According to GGA-PBEsol, the (11-20) surface of SnSi3 (space group P3m1) (8.0 Å film, hydrogen-capped) has a surface energy referenced to the bulk and molecular H2 of 0.133 J m-2.